Computed values

Formula; Symmetry; Case; Method; Remark; Result
HfPoSe4; P2/m, No. 10; -; RPA@r2SCAN; -; formation energy -0.77 eV/atom
GaInS3; Cmc21, No. 36; -; r2SCAN+D3(BJ); -; longest distance from In to its first shell of neighbours 2.676 Å
InFeGaF6; C2; -; r2SCAN meta-GGA; -; largest spin moment on one atom 3.592 μB
Ru3V; Pm-3m, No. 221; -; HSE06 hybrid DFT; -; bulk modulus 322 GPa
Sn3Ag3Y3SrBa2; Imm2, No. 44; (100) plane strained biaxially by -1%; r2SCAN meta-GGA; -; "longest distance from Sr to its first shell of neighbours 3.312 Å; strain normal to the (100) plane 0.987 %"
Ca2BaNP; P4/mmm, No. 123; under 1.5 GPa; TPSS; -; volume 24.2 Å³/atom
InNbTiC; P-3m1, No. 164; -; r2SCAN meta-GGA; -; "elastic constant C33 277.1 GPa; elastic constant C44 103.4 GPa; Poisson's ratio (Hill average) 0.217; longitudinal speed of sound in a polycrystal 6.415 km/s; transverse speed of sound in a polycrystal 3.855 km/s; elastic Debye temperature 510.2 K"
ordered Tl2Cd0.5Hg0.5Te2; P2/m, No. 10; -; DFT (PBEsol); -; mean distance from the Te site to its first shell of neighbours 2.677 Å
Mo2As3; C2/m, No. 12; -2% uniaxial deformation along [001]; r2SCAN meta-GGA; -; "density of states within about 0.2 eV of the Fermi level 0.375 states/eV per atom; energy relative to the unstrained cell 3.850 meV/atom; uniaxial stress, positive in tension -3.527 GPa"
InAlHgSe2Te2; C2, No. 5; -; DFT (PBEsol); -; volume 29.9 Å³/atom
AlMn4W; F-43m, No. 216; -; DFT (PBEsol); -; formation energy -0.15 eV/atom
FeF3; Pm-3m, No. 221; spin spiral with a rotation angle of 90°; HSE06 hybrid DFT; doubtful; calculated band gap 3.75 eV